Simulation summary

Within PBEsol+DMFT, Co₂B₃ (P6₃/mmc) (in the Ru₂B₃ lattice) is found to have a largest long-lived d-shell local moment in the paramagnetic state of 0.247 Bohr magnetons, a max. instantaneous d moment of 1.491 Bohr magnetons and a QP mass enhancement of 1.407.

Within PBEsol+DMFT, V₂ZrN (P4/nmm) is found to have a largest long-lived d-shell local moment in the paramagnetic state of 0.402 Bohr magnetons, a max. instantaneous d moment of 1.927 Bohr magnetons and a QP mass enhancement of 1.342.

Within PBEsol+DMFT, CoN (Fm-3m) is found to have a largest long-lived d-shell local moment in the paramagnetic state of 0.305 Bohr magnetons, a max. instantaneous d moment of 1.387 Bohr magnetons and a QP mass enhancement of 1.456.

Within PBEsol+DMFT, CoNiSi (P4/nmm) (in the RuCoSi lattice) is found to have a largest long-lived d-shell local moment in the paramagnetic state of 0.320 Bohr magnetons, a max. instantaneous d moment of 1.399 Bohr magnetons and a QP mass enhancement of 1.520.